DFT results

* Tl$_{3}$VSe$_{4}$ (space group I-43m): DFT-HSE06 calculated smallest direct gap 2.427 eV
* Fe$_{2}$Pt$_{3}$Co$_{3}$ (space group P4mm), (001) plane strained biaxially by +1.6%: DFT-PBEsol volume 12.7 Å³ per atom
* PbO, 2D form: DFT-HSE06 ionization energy 5.27 eV
* KInHf$_{2}$O$_{6}$ (space group P4/mmm): DFT-r2SCAN formation energy -2.80 eV per atom
* ordered In$_{0.5}$Al$_{0.5}$ScO$_{3}$ (space group R3), (0001) plane strained biaxially by +1.5%: LAK electron effective mass 0.52 electron masses
* Ta$_{4}$WC$_{5}$ (space group R-3m), (0001) in-plane biaxial strain of +1.5%, no out-of-plane cell relaxation: DFT-r2SCAN density of states within about 0.2 eV of the Fermi level 0.345 states/eV per atom, energy relative to the unstrained cell 11.80 meV/atom, mean in-plane stress, positive in tension 11.35 GPa
* Pd$_{8}$In$_{3}$Sb (space group P-6m2): AM05 density of states within about 0.4 eV of the Fermi level 0.432 states/eV per atom
* HfVTi$_{2}$O$_{8}$ (space group Cmmm), uniaxially strained by +0.8% along [100]: DFT-PBEsol volume 10.7 Å³ per atom
* wurtzite-derived orthorhombic ZnSnN$_{2}$ (space group Pna2$_{1}$): DFT-PBE volume 13.9 Å³ per atom
* ordered Hf$_{0.75}$Zr$_{0.25}$O$_{2}$ (space group P-42m): DFT-PBEsol formation energy -3.52 eV per atom
* LaY2LuO6 (space group P3m1): DFT-PBEsol hole mass (harmonic mean over directions) 1.148 m_e
* HfNb$_{3}$O$_{8}$ (space group Pmm2): vdW-DF-cx (remark: doubtful) density of states within about 0.4 eV of the Fermi level 0.745 states/eV per atom
* NaNO$_{3}$ (space group R3m), fixed AgNO$_{3}$ cell: DFT-r2SCAN calculated band gap 3.13 eV
* BaMg$_{2}$Bi$_{2}$ (space group P-3m1): MACE-MPA-0 (machine-learned potential) shear modulus (Hill average) 19.90 GPa, Young's modulus (Hill average) 49.98 GPa, elastic constant C11 64.54 GPa, elastic constant C12 21.93 GPa, elastic constant C13 22.66 GPa, elastic constant C33 46.59 GPa
* Hf$_{4}$C$_{3}$N (space group Cmmm): DFT-PBEsol volume 12.0 Å³ per atom
* LiBSe$_{2}$ (space group P3m1), (0001) plane strained biaxially by +1.5%: revPBE+D3(BJ) energy relative to the unstrained cell 3.588 meV/atom, mean in-plane stress, positive in tension 2.175 GPa